DFT results

GGA-PBEsol predicts that the band of the Si-O stretch of OH bonded to Si (mixed with the motion of the slab's own bonds; the lower in wavenumber of 2 such; one mode per cell) at the reacting site before the step O-H* + O-SiH3* → (O)2SiH2* + H2 (earlier: SiH3(NiPr2) binds at O-H and loses NiPr2 as HNiPr2) on a-SiO$_2$ terminated by OH at an areal density of 4.1 nm⁻² (1.5 nm² surface cell) (remark: one small patch, and a learned potential made the glass) has an average length of the bonds undergoing the stretching vibration of 1.641 Å. GGA-PBEsol predicts that the band of the N-H stretch of weakly hydrogen-bonded NH bonded to two Si (one mode per cell) at the reacting site after the step N-H* + SiMe3(NMe2) → N-SiMe3* + HNMe2 on Si(100)-(2×1) surface made up of H–Si–Si–NH$_2$ dimers with all NH$_2$ groups on one side of the row (1.2 nm² surface cell) (remark: the product may have lower forms) has an average length of the bonds undergoing the stretching vibration of 1.038 Å.